Simulation summary

| formula | symmetry | method | formation enthalpy [eV per atom] |
|---|---|---|---|
| ErCo4B4 | P42/nmc | PBE | -0.52 |
| Hf2ZrNbO8 | R3m | SevenNet-0 (machine-learned potential) | -3.16 |